Formula, Symmetry, Theory, Remark, Energy of mixing from CsPbI3 and RbPbI3 in the Pnma structure [meV/atom]
CsRb3Pb4I12, Pm, HSE, doubtful: it includes the strain energy of another functional's geometry, 0.021